Within r2SCAN+U, FrNiCoF6 (Imma) is found to have a mean on-site interatomic force constant (IFC) for Fr of 25 N/m, a mean on-site interatomic force constant (IFC) for Ni of 241 N/m, a mean on-site interatomic force constant (IFC) for Co of 353 N/m and a mean on-site interatomic force constant (IFC) for F of 113 N/m.
Within r2SCAN+rVV10, C18H16MnN5O4 (P-1) is found to have a mean on-site interatomic force constant (IFC) for Mn of 336 N/m, a mean on-site interatomic force constant (IFC) for C of 794 N/m, a mean on-site interatomic force constant (IFC) for O of 427 N/m, a mean on-site interatomic force constant (IFC) for N of 661 N/m and a mean on-site interatomic force constant (IFC) for H of 231 N/m.
RuP (Pnma) was studied in r2SCAN, where its mean on-site interatomic force constant (IFC) for Ru equals 222 N/m and its mean on-site interatomic force constant (IFC) for P equals 209 N/m.
L12 TiZn3 (Pm-3m) was studied in r2SCAN, where its mean on-site interatomic force constant (IFC) for Ti equals 154 N/m and its mean on-site interatomic force constant (IFC) for Zn equals 83 N/m.
Within r2SCAN, nordenskiöldine (CaSn(BO3)2) is found to have a mean on-site interatomic force constant (IFC) for Ca of 125 N/m, a mean on-site interatomic force constant (IFC) for Sn of 440 N/m, a mean on-site interatomic force constant (IFC) for B of 622 N/m and a mean on-site interatomic force constant (IFC) for O of 340 N/m.
Within r2SCAN, SrAuF6 (P-1) is found to have a mean on-site interatomic force constant (IFC) for Sr of 66 N/m, a mean on-site interatomic force constant (IFC) for Au of 681 N/m and a mean on-site interatomic force constant (IFC) for F of 122 N/m.
defect chalcopyrite HgGa2S4 was studied in r2SCAN, where its mean on-site interatomic force constant (IFC) for Hg equals 71 N/m, its mean on-site interatomic force constant (IFC) for Ga equals 181 N/m and its mean on-site interatomic force constant (IFC) for S equals 144 N/m.
Within r2SCAN+rVV10, KTlCl4 (I41/a) is found to have a mean on-site interatomic force constant (IFC) for K of 32 N/m, a mean on-site interatomic force constant (IFC) for Tl of 162 N/m and a mean on-site interatomic force constant (IFC) for Cl of 63 N/m.